Within HSE06, ordered PbHf0.5Zr0.5O3 (#107) is found to have a calculated minimum direct energy gap of 3.716 eV.

Within PBE, Ti2PN (#123) (P = 12 GPa) is found to have a DOS within ~0.2 eV of E_F of 0.531 states/eV per atom and a Fermi velocity averaged over the Fermi surface of 5.464 10⁵ m/s.

ScBN2 (#123) was studied in LDA, where its softest optical mode frequency at q = 0 (negative if unstable) equals -752.0 cm^-1.

PbHgTe2 (R-3m) (at 3 GPa) was studied in PBEsol, where its DOS within ~0.2 eV of E_F equals 0.344 states/eV per atom and its Fermi velocity averaged over the Fermi surface equals 7.793 10⁵ m/s.

Within MACE-MPA-0 (machine-learned potential), LaGe2TaO8 (#119) is found to have an elastic stiffness c44 of 56.14 GPa.

B4P2AsSb (#8) was studied in GFN1-xTB (tight binding), where its softest optical mode frequency at q = 0 (negative if unstable) equals 113.8 cm^-1.

Cu2CdGeO4 (#107) (using the Cu2CdSnO4 cell parameters) was studied in MS2, where its DOS within ~0.2 eV of E_F equals 0.384 states/eV per atom.

Within PBE, Pb3SSe2 (#71) is found to have a mean atomic volume of 29.1 Å³/atom.